First-principles data

With vdW-DF-C09, we obtain for Sn at the Al position (next to 8 Al and 4 Nb) in Al₆NbTi (space group P4/mmm) (1-in-24 replacement) a near-Fermi-level density of states (DOS, window half-width ≈ 0.4 eV) of 0.301 states/eV per atom.

Calculations on In substituting for Zn in Zn2Al3 (space group C2/m) (1 in 14) with revPBE yield a near-Fermi-level density of states (DOS, window half-width ≈ 0.4 eV) of 0.352 states/eV per atom.

With rev-vdW-DF2, we obtain for Zn substituting for Ga in HfZrAuGa3 (space group R3m) (1 in 12) a near-Fermi-level density of states (DOS, window half-width ≈ 0.4 eV) of 0.609 states/eV per atom.

With r2SCAN, we obtain for CoNiSi₄ (space group Pmmn) a near-Fermi-level density of states (DOS, window half-width ≈ 0.4 eV) of 0.173 states/eV per atom.

With r2SCAN+rVV10, we obtain for AgIn (space group P4/mmm) a near-Fermi-level density of states (DOS, window half-width ≈ 0.4 eV) of 0.329 states/eV per atom.

With r2SCAN, we obtain for Ni at the Cu position in Al₅CuW₂ (space group Cmmm) (doped at 1 in 4, biaxially strained by +1.6% in the (110) plane) a near-Fermi-level density of states (DOS, window half-width ≈ 0.4 eV) of 0.232 states/eV per atom.

Calculations on B at the C position (next to 2 Hf and 4 Ta) in C₅Hf₃Ta₂ (space group Immm) (x_B = 20%) with PBEsol yield a near-Fermi-level density of states (DOS, window half-width ≈ 0.4 eV) of 0.226 states/eV per atom.

With PBEsol, we obtain for Sn3C2Ge (space group P63mc) a near-Fermi-level density of states (DOS, window half-width ≈ 0.4 eV) of 0.225 states/eV per atom.

Calculations on TiMo3CN3 (space group P3m1) with LDA yield a near-Fermi-level density of states (DOS, window half-width ≈ 0.4 eV) of 0.450 states/eV per atom.

Calculations on NaCl-type lanthanum monoselenide with PBE yield a near-Fermi-level density of states (DOS, window half-width ≈ 0.4 eV) of 0.515 states/eV per atom.

Calculations on a neutral Pt vacancy in Mg2PtAg (space group P4/mmm) (32-atom cell) with WC yield a near-Fermi-level density of states (DOS, window half-width ≈ 0.4 eV) of 0.327 states/eV per atom.

With rev-vdW-DF2, we obtain for a neutral vacancy on the Sc sublattice in B₈Sc₃Y (space group P6/mmm) (24-atom host supercell) a near-Fermi-level density of states (DOS, window half-width ≈ 0.4 eV) of 0.277 states/eV per atom.

Calculations on Co₂FeNi₅ (space group Pm) with PBEsol yield a near-Fermi-level density of states (DOS, window half-width ≈ 0.4 eV) of 1.148 states/eV per atom, a DOS spin polarization near EF of -58.23 % and a highest spin moment of any atom of 2.575 μ_B.

With RPBE, we obtain for CaGa (space group Cmcm) a near-Fermi-level density of states (DOS, window half-width ≈ 0.4 eV) of 0.491 states/eV per atom.

With r2SCAN, we obtain for HgLa (space group P4/mmm) (with +3% equibiaxial strain applied parallel to (001)) a near-Fermi-level density of states (DOS, window half-width ≈ 0.4 eV) of 1.106 states/eV per atom.

Calculations on a neutral Ga-on-Ge antisite in GaGeV₆ (space group Pm3̄) (32-atom host supercell) with PBEsol (remark: doubtful) yield a near-Fermi-level density of states (DOS, window half-width ≈ 0.4 eV) of 1.350 states/eV per atom and a DOS spin polarization near EF of -6.20 %.

With PW91, we obtain for a neutral Ta vacancy in TaSnS2 (space group P63/mmc) (32-atom cell) a near-Fermi-level density of states (DOS, window half-width ≈ 0.4 eV) of 0.341 states/eV per atom.

With PBEsol, we obtain for ZrTi2 (space group P-6m2) a near-Fermi-level density of states (DOS, window half-width ≈ 0.4 eV) of 1.194 states/eV per atom.

Calculations on a neutral vacancy on the C sublattice (site 3 of 4) in C₃Ta₂Zr (space group P3̄m1) (36-atom host supercell) with PBEsol yield a near-Fermi-level density of states (DOS, window half-width ≈ 0.4 eV) of 0.296 states/eV per atom.

With PBE, we obtain for In at the Ti position in N₂ScTi (space group Pmmn) (1-in-8 replacement) a near-Fermi-level density of states (DOS, window half-width ≈ 0.4 eV) of 0.280 states/eV per atom.

Calculations on NbAu (space group Pm-3m) with r2SCAN yield a near-Fermi-level density of states (DOS, window half-width ≈ 0.4 eV) of 1.214 states/eV per atom.

With PBE, we obtain for Ge₆Sb₂Si₁₀W₉ (space group C2/m) (distant dopant pair) a near-Fermi-level density of states (DOS, window half-width ≈ 0.4 eV) of 0.251 states/eV per atom and a pair interaction energy (negative = attractive) of -0.146 eV.

With rSCAN, we obtain for Sb at the Si position (9-fold site) in α-pentatantalum trisilicide (x_Sb = 16.7%) a near-Fermi-level density of states (DOS, window half-width ≈ 0.4 eV) of 0.414 states/eV per atom.

With r2SCAN, we obtain for pyrite-type silicon diarsenide (space group Pa3̄) a near-Fermi-level density of states (DOS, window half-width ≈ 0.4 eV) of 0.173 states/eV per atom.

With PBEsol, we obtain for neutral O at an interstitial site in CGaTi₂ MAX phase (space group P6₃/mmc) (32-atom host supercell) a near-Fermi-level density of states (DOS, window half-width ≈ 0.4 eV) of 0.374 states/eV per atom.

Calculations on nickeline (nickel monoarsenide) with vdW-DF-cx yield a near-Fermi-level density of states (DOS, window half-width ≈ 0.4 eV) of 0.609 states/eV per atom.

Calculations on neutral C at an interstitial site in Mo₂NbTi (space group C2/m) (32-atom host supercell) with PBE yield a near-Fermi-level density of states (DOS, window half-width ≈ 0.4 eV) of 0.937 states/eV per atom.

Calculations on L12 AuPd₃ with r2SCAN (remark: doubtful) yield a near-Fermi-level density of states (DOS, window half-width ≈ 0.4 eV) of 1.086 states/eV per atom.

Calculations on a neutral Zr self-interstitial in CInZr₂ MAX phase (32-atom host supercell) with PBE yield a near-Fermi-level density of states (DOS, window half-width ≈ 0.4 eV) of 0.418 states/eV per atom.

With r2SCAN, we obtain for CNbV (space group P3m1) (remark: doubtful: the average over energy may be far from the value at the Fermi level itself, and can even change the other way) a near-Fermi-level density of states (DOS, window half-width ≈ 0.4 eV) of 0.506 states/eV per atom.

With rVV10, we obtain for C15 TaV2 (space group Fd-3m) a near-Fermi-level density of states (DOS, window half-width ≈ 0.4 eV) of 1.377 states/eV per atom.

Calculations on S substituting for N (next to 1 Hf, 4 Ti and 1 Zr) in Hf2ZrTi3N6 (space group P2/m) (8.33% S) with PBE yield a near-Fermi-level density of states (DOS, window half-width ≈ 0.4 eV) of 0.388 states/eV per atom.